DFT results

optB86b-vdW gives ordered Hf₀.₄Ti₀.₆N (space group R3̄m) an average DOS within approximately ±0.4 eV of the Fermi level of 0.395 states/eV per atom. WC gives a neutral H interstitial defect in Cu (space group Fm3̄m) (calculated in a cell of 27 atoms) an average DOS within approximately ±0.4 eV of the Fermi level of 0.285 states/eV per atom. PBE gives a Sb-for-As substitution in PdAs₂ (space group Pa3̄) (substitution level 1/16) an average DOS within approximately ±0.4 eV of the Fermi level of 0.293 states/eV per atom. SCAN gives a Sb-for-Ta substitution (site 3 of 3) in TaMoCN (space group P3m1) (16.7% Sb doping) an average DOS within approximately ±0.4 eV of the Fermi level of 0.375 states/eV per atom.